surface reaction CH3CH2C(O)CHCHCHCH* + O* ⟶ CH3CHC(O)CHCHCHCH* + OH* on the Rh(111) slab by rev-vdW-DF2 (remark: not checked against measurements) → reaction energy relative to isolated adsorbed species, without coadsorbate interactions -0.13 eV
surface reaction EtCpH(ads) → EtCp(ads) + H(ads) on Ni(111), EtCpH: 1-ethylcyclopentadiene by optB88-vdW//rev-vdW-DF2 (remark: not checked against measurements) → reaction energy relative to isolated adsorbed species, without coadsorbate interactions -0.57 eV
Si(100)-(2×1) passivated with one Cl per dimer atom (two per dimer), etch step (*Ge)(*Si)SiCl2 → the surface without it + SiCl2(g) (SiCl2 leaving; once the site has reacted with 1 Cl2; Ge in place of one of the site's Si neighbours), simulation cell with a 1.18 nm² cross-section parallel to the surface by HSE06-D3(BJ)//r²SCAN+rVV10 (remark: r2SCAN+rVV10 missed its lab check on desorption; includes the strain of a crowded layer) → ΔE_rxn including desorption of the products 1.67 eV
non-crystalline SiO2 with 4.1 surface OH groups per square nanometer, reaction Mo(CO)6 → Mo(CO)5* + CO at a full inhibitor layer of butylphosphonic acid (bound by BuPO3H2 + OH* → PC4H10O3* + H2O; 3.4 per nm²), less one molecule per cell,, cell footprint 1.45 nm² by ωB97M-V//r²SCAN+rVV10 (remark: not checked against measurements; one patch of a glass that a learned potential made; the slab has a lower form) → reaction energy from the separated reactants to the adsorbed products 0.61 eV, overall reaction energy, separated reactants to separated products 0.78 eV
N2* → 2 N* on Al/Rh-terminated RhAl(110) by r²SCAN+rVV10//rev-vdW-DF2 (remark: not checked against measurements) → reaction energy relative to isolated adsorbed species, without coadsorbate interactions 0.52 eV
reaction Cu(hfac)(cod)* + O* → Cu(CF3C(O)CC(CF3)O)(cod)* + OH* on Cu(111), cod: 1,5-cyclooctadiene, hfac: hexafluoroacetylacetonate by r²SCAN+rVV10//rev-vdW-DF2 (remark: this method puts whole depositions too far uphill) → reaction energy relative to isolated adsorbed species, without coadsorbate interactions -0.53 eV
bond cleavage in Mo(NH3)F* yielding Mo(NH2)F* and H* on the Mo/N-terminated (001) facet of β-phase Mo2N by r²SCAN+rVV10//rev-vdW-DF2 (remark: this method puts whole depositions too far uphill) → reaction energy relative to isolated adsorbed species, without coadsorbate interactions -1.12 eV
reaction IrCp(CO)2* + H* → Ir(CO)2* + CpH* on Ir(211) by optB88-vdW//rev-vdW-DF2 (remark: this method puts whole depositions too far uphill; a pose with a barely broken bond is lower) → reaction energy relative to isolated adsorbed species, without coadsorbate interactions -0.58 eV
the reaction SiI3N(C(CH3)(NCH3))(CH3)* → SiI2N(C(CH3)(NCH3))(CH3)* + I* on Si-terminated NiSi2(111) by r²SCAN+rVV10//rev-vdW-DF2 (remark: not checked against measurements; a lower, chelated state may have been missed) → reaction energy relative to isolated adsorbed species, without coadsorbate interactions -1.69 eV
Cu2O(100) with 5.6 bridging OH per nm² (a model of copper's native oxide), reaction HfCp(OMe)3 → Hf(C5H5)(OMe)2* + OMe* (with one of the surface's OH pulled off it and onto the Hf, so that the unit has no bond to the surface; HfCp(OMe)3 = (cyclopentadienyl)trimethoxohafnium), 1.43 nm² cell by optB88-vdW//r²SCAN+rVV10 (remark: not checked against measurements; a product has no bond to the surface, and might desorb) → reaction energy from the separated reactants to the adsorbed products -1.23 eV
otherwise H-covered 4H-SiC(0001), reaction Br* + H* → HBr(g) (recombinative desorption) at two neighbouring top atoms (Si-Br and Si-H), 0.98 nm² cell by HSE06-D3(BJ)//r²SCAN+rVV10 (remark: not checked against measurements) → energy of reaction including desorption of the gaseous product 4.38 eV
Al(CH3)2Cl2(ads) → Al(CH3)Cl2(ads) + CH3(ads) on RuAl(100) with Al termination by optB88-vdW//rev-vdW-DF2 (remark: this method puts whole depositions too far uphill) → reaction energy relative to isolated adsorbed species, without coadsorbate interactions -0.29 eV